DFT results

According to r2SCAN meta-GGA, an O atom (of a hydroxyl; neighbours Zn at 2.00 Å (which has 5 O), Zn at 2.07 Å (4 O), In at 2.16 Å (6 O); H at 0.994 Å; 0.99 Å from the defect) at interstitial H (charge +1; as a hydroxyl; nearest metals Zn at 2.3 Å, Zn at 2.4 Å, Zn at 2.5 Å, In at 2.5 Å and In at 2.7 Å) in a-InGaZnO₄ (remark: such values missed their lab check; a learned potential made the glass) has a NQCC C_Q for ¹⁷O of -4.01 MHz and an asymmetry parameter of the nuclear quadrupole interaction of 0.19. At the r2SCAN with semicore states level, an O atom (bonded to 1 In and 3 Zn at 1.89 to 2.13 Å) in a-InGaZnO (In:Ga:Zn = 4:2:3) (defect-free, quenched sample 3) (remark: such values missed their lab check; a learned potential made the glass) shows a NQCC C_Q for ¹⁷O of -2.57 MHz. According to LAK on r2SCAN geometries, an O atom (bonded to 3 Ga; 3.72 Å from the defect) at an O vacancy holding two H (charge +2; as one H on metal and a hydroxyl; the missing O was bonded to 3 Ga; nearest metals Ga at 1.8 Å, Ga at 1.9 Å, Ga at 2.2 Å, Ga at 2.8 Å and Ga at 2.9 Å) in a-Ga₂O₃ (remark: such values missed their lab check; a learned potential made the glass) has a NQCC C_Q for ¹⁷O of 4.44 MHz. According to HSE06 on r2SCAN geometries, an O atom (bonded to 4 In at 2.17 to 2.37 Å) in non-crystalline In-Zn oxide of metal composition In:Zn = 1:2 (defect-free, quenched sample 2) (remark: such values missed their lab check; a learned potential made the glass) has a NQCC C_Q for ¹⁷O of 4.78 MHz. According to r2SCAN meta-GGA, an O atom (bonded to 1 In, 1 Ga and 2 Zn; 2.86 Å from the defect) at an O vacancy holding one H (charge +1; as H on metal; the missing O was bonded to 3 Ga; nearest metals Ga at 1.9 Å, Ga at 2.3 Å, Ga at 2.3 Å, Zn at 2.5 Å and Ga at 3.4 Å) in a-InGaZnO (In:Ga:Zn = 1:2:1) (remark: such values missed their lab check; a learned potential made the glass) has a NQCC C_Q for ¹⁷O of -3.63 MHz and an asymmetry parameter of the nuclear quadrupole interaction of 0.43. At the r2SCAN meta-GGA level, an O atom (bonded to 2 In and 2 Ga at 1.88 to 2.31 Å) in non-crystalline In-Ga oxide of metal composition In:Ga = 3:1 (defect-free, quenched sample 1) (remark: such values missed their lab check; a learned potential made the glass) shows a NQCC C_Q for ¹⁷O of 2.60 MHz and an asymmetry parameter of the nuclear quadrupole interaction of 0.32. According to r2SCAN meta-GGA, an O atom (bonded to 2 Ga and 1 Zn; 3.38 Å from the defect) at an O vacancy holding two H (charge 0; as two H on metals; the missing O was bonded to 1 In, 1 Ga and 2 Zn; nearest metals Ga at 1.8 Å, Zn at 1.8 Å, Zn at 2.5 Å, In at 2.9 Å and Zn at 3.5 Å) in a-InGaZnO (In:Ga:Zn = 1:3:6) (remark: such values missed their lab check; a learned potential made the glass; includes a lasting rearrangement of the glass) has a NQCC C_Q for ¹⁷O of 4.97 MHz and an asymmetry parameter of the nuclear quadrupole interaction of 0.84. At the r2SCAN with semicore states level, an O atom (bonded to 3 Ga at 1.83 to 1.99 Å) in amorphous In-Ga-Zn oxide (In:Ga:Zn = 1:4:1) (defect-free, quenched sample 1) (remark: such values missed their lab check; a learned potential made the glass) shows a NQCC C_Q for ¹⁷O of 5.44 MHz. At the HSE06 on r2SCAN geometries level, an O atom (bonded to 1 In, 1 Ga and 1 Zn; 3.26 Å from the defect) at an O vacancy (charge 0; the missing O was bonded to 1 In, 1 Ga and 2 Zn; nearest metals Zn at 1.5 Å, Ga at 1.7 Å, In at 1.9 Å, Zn at 2.6 Å and Zn at 3.6 Å) in a-InGaZnO (In:Ga:Zn = 2:1:2) (remark: such values missed their lab check; a learned potential made the glass) shows a NQCC C_Q for ¹⁷O of 3.45 MHz. According to HSE06 on r2SCAN geometries, an O atom (bonded to 2 In and 2 Ga; 3.77 Å from the defect) at interstitial H (charge +1; as a hydroxyl; nearest metals Ga at 2.4 Å, In at 2.7 Å, Ga at 2.8 Å, In at 2.9 Å and In at 3.1 Å) in non-crystalline In-Ga oxide of metal composition In:Ga = 1:1 (remark: such values missed their lab check; a learned potential made the glass; includes a lasting rearrangement of the glass) has a NQCC C_Q for ¹⁷O of 3.21 MHz. According to HSE06 on r2SCAN geometries, an O atom (bonded to 1 In and 2 Zn; to 1 In, 1 Ga and 1 Zn without the defect; 2.44 Å from the defect) at an O vacancy holding one H (charge -1; as H on metal; the missing O was bonded to 2 Ga and 1 Zn; nearest metals Ga at 1.6 Å, Zn at 2.0 Å, In at 3.0 Å, Zn at 3.2 Å and Zn at 3.4 Å) in a-InGaZnO (In:Ga:Zn = 1:1:2) (remark: such values missed their lab check; a learned potential made the glass; it may ionize in a larger cell; metals trap two of the electrons, and in HSE06 such forms are almost never as stable as charge +1; includes a lasting rearrangement of the glass) has a NQCC C_Q for ¹⁷O of 5.91 MHz. According to HSE06 on r2SCAN geometries, an O atom (bonded to 4 Zn; 3.10 Å from the defect) at an O vacancy holding one H (charge +1; as H on metal; the missing O was bonded to 1 In and 3 Zn; nearest metals Zn at 1.9 Å, Zn at 1.9 Å, Zn at 2.5 Å, In at 2.7 Å and In at 3.3 Å) in non-crystalline In-Zn oxide of metal composition In:Zn = 1:3 (remark: such values missed their lab check; a learned potential made the glass; the structure isn't a minimum in HSE06) has a NQCC C_Q for ¹⁷O of 1.45 MHz. According to HSE06 on r2SCAN geometries, an O atom (bonded to 3 In and 1 Zn; to 2 In and 1 Zn without the defect; 3.75 Å from the defect) at an O vacancy holding one H (charge -1; as H on metal; the missing O was bonded to 1 Ga and 2 Zn; nearest metals Zn at 1.6 Å, Ga at 1.6 Å, Zn at 2.2 Å, Zn at 2.6 Å and In at 3.3 Å) in a-InGaZnO (In:Ga:Zn = 2:1:1) (remark: such values missed their lab check; a learned potential made the glass; the structure isn't a minimum in HSE06; it may ionize in a larger cell; metals trap two of the electrons, and in HSE06 such forms are almost never as stable as charge +1) has a NQCC C_Q for ¹⁷O of -0.90 MHz. According to r2SCAN meta-GGA, an O atom (bonded to 1 In and 3 Zn; 2.95 Å from the defect) at interstitial H (charge -1; as a hydroxyl; nearest metals Zn at 2.4 Å, Zn at 2.4 Å, Zn at 2.5 Å, In at 2.7 Å and In at 3.0 Å) in non-crystalline In-Zn oxide of metal composition In:Zn = 1:1 (remark: such values missed their lab check; a learned potential made the glass; it may ionize in a larger cell; metals trap two of the electrons, and in HSE06 such forms are almost never as stable as charge +1) has a NQCC C_Q for ¹⁷O of 2.92 MHz and an asymmetry parameter of the nuclear quadrupole interaction of 0.24.